Computed values

Mo2S3Te (P-6m2), +1% biaxial strain in the (0001) plane / DFT-LDA / elastic strain energy 3.112 meV atom⁻¹ / avg. in-plane stress (+ = tension) 2.627 GPa
1T-SnSe2 (P-3m1), +1.5% biaxial strain in the (0001) plane / PBE+D3(BJ) / elastic strain energy 3.747 meV atom⁻¹ / avg. in-plane stress (+ = tension) 1.523 GPa
Cd5SeTe4 (R3m), +1.6% biaxial strain in the (0001) plane / MACE-MPA-0 (machine-learned potential) / elastic strain energy 3.527 meV atom⁻¹ / avg. in-plane stress (+ = tension) 0.980 GPa
ZnCdMg2O4 (P4/mmm), biaxially strained by +2% in the (110) plane / DFT (PBEsol) / elastic strain energy 7.422 meV atom⁻¹ / avg. in-plane stress (+ = tension) 5.687 GPa